Simulation summary

crystal; symmetry; theory; valence-band separation E_v1 − E_v2 [eV]
trigonal GaNbF6; P312; DFT (r2SCAN); 2.63
triclinic C10H16N2O8; P-1; r2SCAN+rVV10; 0.02
monoclinic SrCaPb2Cl8; P2/m; r2SCAN+rVV10; 0.11
rhombohedral CeZnN2; R-3m; DFT (r2SCAN); 0.06
C4H7N5O2; P21/c; r2SCAN+rVV10; 0.00
monoclinic Bi2TeO5; P21/c; DFT (r2SCAN); 0.00
monoclinic LaAuS2; C2/m; r2SCAN+rVV10; 0.03
KCaNdCl6; P-31c; r2SCAN+rVV10; 0.00
monoclinic Mg3AsP; P21/m; r2SCAN+rVV10; 0.21
tetragonal Zr2OsPdSb2; I-42d; DFT (r2SCAN); 0.00
monoclinic CsRbKH3; P21/m; r2SCAN+rVV10; 0.09
hexagonal Na6ZnO4; P63mc; DFT (r2SCAN); 0.00